Computed values

Calculations on Ba2GaAl [R3m] (+3% biaxial strain in the (0001) plane) with PBEsol (remark: doubtful) yield a ⟨v_F⟩ of 2.343 10⁵ m/s. Calculations on double perovskite Ba2ScNbO6 [No. 225] (at a pressure of 16 GPa) with PBEsol (remark: doubtful: two programs disagree under PBEsol) yield an average lattice thermal conductivity at room temperature of 7.572 W/m·K and an average κ_L at room temperature (isotopically pure) of 7.592 W/m·K. Calculations on ZnBiI [Cmcm] (-0.8% uniaxial strain along [001]) with rVV10 yield an energy relative to the unstrained structure of 0.233 meV atom⁻¹ and a uniaxial stress (+ tensile, − compressive) of -0.253 GPa. With B3PW91, we obtain for Sc3Y2N5 [No. 139] a calculated E_g of 1.28 eV. Calculations on EuAg2Si2 [No. 139] with PBEsol+U+SOC yield a calculated E_g of 0.00 eV. Calculations on ScTiP2 [No. 166] with r2SCAN+D3(BJ) yield a cell volume per atom of 16.6 Å³ per atom. With BEEF-vdW, we obtain for TiNb2CN2 [P3m1] a net magnetic moment μ of 0.10 μ_B/atom. Calculations on LaRhH6 [R-3m] with PET-OMAD-S (machine-learned potential) (remark: doubtful: it relaxed to a cell whose proportions differ from the given one's by over 8%) yield a formation enthalpy of -0.31 eV/atom. With optB88-vdW, we obtain for InRhTe2 [No. 166] a formation enthalpy of -0.18 eV/atom. Calculations on Lu3SeS2 [No. 164] with r2SCAN yield a product of resistivity and electron mean free path along the c direction of 13.91 10⁻¹⁶ Ω m². Calculations on NbCu2Ag [No. 123] with r2SCAN yield a basal-plane ρλ of 7.122 10⁻¹⁶ Ω m² and a product of resistivity and electron mean free path along the c direction of 13.89 10⁻¹⁶ Ω m². With PBEsol, we obtain for ordered Ta0.5Nb2.5Fe [No. 139] (remark: without LO-TO splitting) a maximum zone-center phonon frequency (no LO-TO splitting) of 244 cm-1. With HSE06, we obtain for Mg5HgS2Se2Te2 [P1] a lowest zone-center optical phonon frequency (negative if imaginary) of 39.21 cm-1. Calculations on ordered In1.5Al0.5Se3 [No. 8] with rVV10 yield a cell volume per atom of 27.1 Å³ per atom. Calculations on ordered Ge0.2Si0.8C [No. 119] with r2SCAN yield a cell volume per atom of 10.6 Å³ per atom. With LDA, we obtain for Hf3TiRh4Bi4 [No. 215] an electron band mass of 0.20 mₑ.